Simulation summary

Si(100)-(2×1), with one OH and one H on each dimer, and every OH on the same side of the row, band of the rock of CH2 bonded to C and N (mixed with the rock of CH3 bonded to C; the lower in wavenumber of 2 such; 3 modes per cell) at the reacting site after the step O-H* + Hf(NEtMe)4 → O-Hf(NEtMe)3* + HNEtMe, 1.2 nm² cell / DFT-PBEsol (remark: not checked against measurements; the product may have lower forms) / infrared intensity (per cell, field normal to the surface) 2.3 km/mol
wurtzite InN, W substituting for In, charge +3, no free-carrier scattering, 1e20 defects/cm³ / HSE06 (partly with r2SCAN force constants) + T-matrix and Boltzmann transport (remark: the same calculation in r2SCAN missed its lab check on dopants that give free carriers; the defect's scattering is probably a little low; from a small supercell, whose images affect the defect strongly) / lattice thermal conductivity at 300 K (perpendicular to c) 53.8 W/(m K) / lattice thermal conductivity at 300 K (along c) 54.6 W/(m K)
Ru(0001), with a quarter layer of O in hcp hollows (2×2), Co atom (in C12H9Co2O6; bonded to 5 C) of reacted dicobalt hexacarbonyl tert-butylacetylene (split into C12H9Co2O6 (on O and Ru) and H (on Ru)), coverage 0.57 per nm² / RPBE ΔSCF on r2SCAN+rVV10 geometries (remark: not checked against measurements; other products may be lower; less sure for a transition metal in a compound) / core-level Co 2p3/2 binding-energy shift (relative to Co bonded to 5 C and Co in gaseous CCTBA, after adding the adsorbate-free surface's work function) -2.55 eV
MgCp2 + clean W(110) adsorption system, coverage 0.88 per nm², intact / r2SCAN+rVV10 (remark: partly dissociated, with a bond stretched by over 18%) / largest change in Mg-C bond length on adsorption 1.365 Å / largest change in C-C bond length on adsorption 0.083 Å / largest change in C-H bond length on adsorption 0.067 Å